DFT results

Mo2CoNi in I4/mmm by SevenNet-0 (machine-learned potential) -> elastic stiffness c44 92.10 GPa, Poisson's ratio (Voigt–Reuss–Hill average) 0.439
Ti4Nb3Pt2 in P-3m1 by PET-OMat-S (machine-learned potential) -> elastic stiffness c44 75.98 GPa, Poisson's ratio (Voigt–Reuss–Hill average) 0.320, polycrystalline longitudinal sound velocity 5.153 km/s, speed of sound (shear waves, polycrystal) 2.651 km/s, Debye characteristic temperature from elastic data 347.5 K